- BaPdSc2Se4 (Cmcm): r²SCAN electron density of states mass 2.3 m_e, effective density of conduction states at 300 K 8.5e+19 per cm³, distance to the next conduction band 0.00 eV, hole mass 1.0 m_e, hole density of states mass 1.2 m_e, effective density of valence states at 300 K 3.3e+19 per cm³
- C10H16CuIN4S2 (C2/c): r²SCAN+rVV10 electron density of states mass 7.4 m_e, effective density of conduction states at 300 K 5.1e+20 per cm³, distance to the next conduction band 0.00 eV, hole mass 2.6 m_e, hole density of states mass 2.6 m_e, effective density of valence states at 300 K 1e+20 per cm³
- MoTe2 (P-6m2): r²SCAN+rVV10 electron density of states mass 2.6 m_e, effective density of conduction states at 300 K 1.1e+20 per cm³, distance to the next conduction band 0.54 eV, hole mass 1.1 m_e, hole density of states mass 2.0 m_e, effective density of valence states at 300 K 7.1e+19 per cm³
- Mn3O4F2 (C2/m): r²SCAN+U electron density of states mass 1.5 m_e, effective density of conduction states at 300 K 4.5e+19 per cm³, distance to the next conduction band of its spin 0.48 eV, distance to the conduction bottom of the other spin 1.45 eV, hole mass 3.5 m_e, hole density of states mass 5.1 m_e
- LiAg3F4 (Pmn21): r²SCAN electron density of states mass 0.69 m_e, effective density of conduction states at 300 K 1.4e+19 per cm³, distance to the next conduction band 2.30 eV, hole mass 14 m_e, hole density of states mass 27 m_e, effective density of valence states at 300 K 3.5e+21 per cm³
- PdAlCr4S8 (I-4m2): r²SCAN electron density of states mass 5.7 m_e, effective density of conduction states at 300 K 3.4e+20 per cm³, distance to the next conduction band of its spin 0.66 eV, hole mass 2.3 m_e, hole density of states mass 4.0 m_e, effective density of valence states at 300 K 2e+20 per cm³
- PrPS (Pnma): r²SCAN electron density of states mass 0.33 m_e, effective density of conduction states at 300 K 4.7e+18 per cm³, distance to the next conduction band 0.32 eV, hole mass 2.4 m_e, hole density of states mass 3.5 m_e, effective density of valence states at 300 K 1.6e+20 per cm³
- KOsTeO6 (P312): r²SCAN electron density of states mass 4.5 m_e, effective density of conduction states at 300 K 2.4e+20 per cm³, distance to the next conduction band of its spin 0.54 eV, hole mass 4.6 m_e, hole density of states mass 7.2 m_e, effective density of valence states at 300 K 4.9e+20 per cm³
- RbTmSeS (R3m): r²SCAN+rVV10 electron density of states mass 1.3 m_e, effective density of conduction states at 300 K 3.7e+19 per cm³, distance to the next conduction band 2.46 eV, hole mass 0.78 m_e, hole density of states mass 1.6 m_e, effective density of valence states at 300 K 5.2e+19 per cm³
- Sr3(BO3)2 (Pnnm): r²SCAN electron density of states mass 0.54 m_e, effective density of conduction states at 300 K 9.8e+18 per cm³, distance to the next conduction band 0.69 eV, hole mass 3.4 m_e, hole density of states mass 4.0 m_e, effective density of valence states at 300 K 2e+20 per cm³
- Na3UPu2S6 (C2/m): r²SCAN electron density of states mass 6.2 m_e, effective density of conduction states at 300 K 3.8e+20 per cm³, distance to the next conduction band of its spin 0.03 eV, distance to the conduction bottom of the other spin 0.93 eV, hole mass 3.5 m_e, hole density of states mass 6.6 m_e
- CsGeSb (P3m1): r²SCAN+rVV10 electron density of states mass 0.75 m_e, effective density of conduction states at 300 K 1.6e+19 per cm³, distance to the next conduction band 1.33 eV, hole mass 0.19 m_e, hole density of states mass 0.67 m_e, effective density of valence states at 300 K 1.4e+19 per cm³
- HfTiO4 (P2/c): r²SCAN electron density of states mass 5.5 m_e, effective density of conduction states at 300 K 3.3e+20 per cm³, distance to the next conduction band 0.00 eV, hole mass 2.3 m_e, hole density of states mass 3.5 m_e, effective density of valence states at 300 K 1.6e+20 per cm³
- PtIn6Ge2O9 (Fm-3m): r²SCAN electron density of states mass 0.28 m_e, effective density of conduction states at 300 K 3.7e+18 per cm³, distance to the next conduction band 1.46 eV, hole mass 2.7 m_e, hole density of states mass 15 m_e, effective density of valence states at 300 K 1.5e+21 per cm³
- Sn(CH3)2(SCN)2 (Pmmn): r²SCAN+rVV10 electron density of states mass 1.8 m_e, effective density of conduction states at 300 K 6.2e+19 per cm³, distance to the next conduction band 0.00 eV, hole mass 3.9 m_e, hole density of states mass 11 m_e, effective density of valence states at 300 K 8.9e+20 per cm³
- Co3(P2O7)2 (P21/c): r²SCAN+U electron density of states mass 10 m_e, effective density of conduction states at 300 K 8.4e+20 per cm³, distance to the next conduction band of its spin 0.46 eV, hole mass 3.3 m_e, hole density of states mass 6.6 m_e, effective density of valence states at 300 K 4.2e+20 per cm³
- CoFe2F8 (I-42m): r²SCAN+U electron density of states mass 48 m_e, effective density of conduction states at 300 K 8.3e+21 per cm³, distance to the next conduction band of its spin 0.00 eV, hole density of states mass 23 m_e, effective density of valence states at 300 K 2.7e+21 per cm³, distance to the next valence band of its spin 0.06 eV
- Ag2Bi2S3Cl2 (P-1): r²SCAN electron density of states mass 1.7 m_e, effective density of conduction states at 300 K 5.7e+19 per cm³, distance to the next conduction band 0.00 eV, hole mass 2.2 m_e, hole density of states mass 4.9 m_e, effective density of valence states at 300 K 2.7e+20 per cm³
- C5H15NO6P2 (P-1): r²SCAN+rVV10 electron density of states mass 0.80 m_e, effective density of conduction states at 300 K 1.8e+19 per cm³, distance to the next conduction band 0.65 eV, hole mass 42 m_e, hole density of states mass 16 m_e, effective density of valence states at 300 K 1.6e+21 per cm³
- Na2SbBr5 (C2): r²SCAN+rVV10 electron density of states mass 3.2 m_e, effective density of conduction states at 300 K 1.4e+20 per cm³, distance to the next conduction band 1.70 eV, hole mass 0.97 m_e, hole density of states mass 2.1 m_e, effective density of valence states at 300 K 7.4e+19 per cm³
- Fe8SiO12 (P21/m): r²SCAN+U electron density of states mass 14 m_e, effective density of conduction states at 300 K 1.4e+21 per cm³, distance to the next conduction band of its spin 0.00 eV, hole mass 12 m_e, hole density of states mass 17 m_e, effective density of valence states at 300 K 1.8e+21 per cm³
- NaLiMgGe (F-43m): r²SCAN electron density of states mass 0.56 m_e, effective density of conduction states at 300 K 1.1e+19 per cm³, distance to the next conduction band 0.95 eV, hole mass 0.28 m_e, hole density of states mass 1.3 m_e, effective density of valence states at 300 K 3.6e+19 per cm³
- Cu6SnO8 (Fm-3m): r²SCAN electron density of states mass 3.1 m_e, effective density of conduction states at 300 K 1.3e+20 per cm³, distance to the next conduction band of its spin 0.32 eV, hole mass 2.0 m_e, hole density of states mass 2.7 m_e, effective density of valence states at 300 K 1.1e+20 per cm³
- NaLiPuO3 (P21/m): r²SCAN electron density of states mass 13 m_e, effective density of conduction states at 300 K 1.2e+21 per cm³, distance to the next conduction band of its spin 0.00 eV, distance to the conduction bottom of the other spin 1.11 eV, hole mass 2.4 m_e, hole density of states mass 5.2 m_e
- Cs2RbYBr6 (P21/c): r²SCAN+rVV10 electron density of states mass 3.6 m_e, effective density of conduction states at 300 K 1.7e+20 per cm³, distance to the next conduction band 0.00 eV, hole mass 17 m_e, hole density of states mass 15 m_e, effective density of valence states at 300 K 1.5e+21 per cm³
- CsRb2CoCl5 (I4/mcm): r²SCAN+U+rVV10 electron density of states mass 21 m_e, effective density of conduction states at 300 K 2.5e+21 per cm³, distance to the next conduction band of its spin 0.04 eV, hole mass 7.8 m_e, hole density of states mass 12 m_e, effective density of valence states at 300 K 1e+21 per cm³
- Li3CuF7 (Cm): r²SCAN electron density of states mass 3.3 m_e, effective density of conduction states at 300 K 1.5e+20 per cm³, distance to the next conduction band of its spin 0.81 eV, hole mass 5.0 m_e, hole density of states mass 6.5 m_e, effective density of valence states at 300 K 4.2e+20 per cm³
- TlBe2MoF8 (R-3): r²SCAN+U electron density of states mass 0.50 m_e, effective density of conduction states at 300 K 8.9e+18 per cm³, distance to the next conduction band of its spin 0.42 eV, distance to the conduction bottom of the other spin 0.11 eV, hole mass 29 m_e, hole density of states mass 9.0 m_e
- Cs2AgCrI6 (Fm-3m): r²SCAN+U+rVV10 electron density of states mass 0.69 m_e, effective density of conduction states at 300 K 1.4e+19 per cm³, distance to the next conduction band of its spin 0.52 eV, hole mass 1.1 m_e, hole density of states mass 4.1 m_e, effective density of valence states at 300 K 2e+20 per cm³
- Rb3TaBr2F6 (C2/m): r²SCAN electron density of states mass 23 m_e, effective density of conduction states at 300 K 2.7e+21 per cm³, distance to the next conduction band 0.07 eV, hole mass 5.0 m_e, hole density of states mass 5.2 m_e, effective density of valence states at 300 K 3e+20 per cm³
- Cs2PtBrCl5 (I4mm): r²SCAN+rVV10 electron density of states mass 0.89 m_e, effective density of conduction states at 300 K 2.1e+19 per cm³, distance to the next conduction band 0.71 eV, hole mass 4.6 m_e, hole density of states mass 7.6 m_e, effective density of valence states at 300 K 5.2e+20 per cm³
- Rb2SeI4 (I4/mmm): r²SCAN+rVV10 electron density of states mass 2.7 m_e, effective density of conduction states at 300 K 1.1e+20 per cm³, distance to the next conduction band 0.93 eV, hole mass 4.7 m_e, hole density of states mass 7.4 m_e, effective density of valence states at 300 K 5.1e+20 per cm³